Calculated properties

orthorhombic palladium monosilicide, (010) single crystal, transport along [100], fully diffuse surface scattering (p = 0) by r2SCAN + a Boltzmann size-effect model (remark: not checked against measurements; its bulk resistivity comes from a calculation that missed its lab check) => resistivity of a 5 nm wide square wire at 295 K 24.6 μΩ cm, resistivity of a 10 nm wide square wire at 295 K 18.6 μΩ cm, resistivity of a 20 nm wide square wire at 295 K 15.4 μΩ cm